Calculated properties

Task: estimate the hybrid DFT (HSE06) result for SrAuO2 (C2/m).
Answer: least vertical distance from the electrons' band to the next, near its edge, in HSE06, up to 5 eV 1.60 eV

Task: estimate the DFT (r2SCAN) result for Ag16Cd7NiSi8O32 (No. 5) (remark: the magnetic order is undecided).
Answer: largest atomic moment 1.59 μB, magnetisation 0.03 T and lead of parallel spins over the best other order 0.0 meV per magnetic atom

Q: What does DFT (r2SCAN) give for ordered inverse spinel zinc orthotitanate?
A: The formation energy is -2.36 eV/atom.
Experimentally, it has a formation enthalpy of -1649.8 kJ/mol (tetragonal, 298 K).

Q: What does DFT (r2SCAN) give for LaMoO4 (No. 15)?
A: The magnetic moment is 0.00 μB/atom.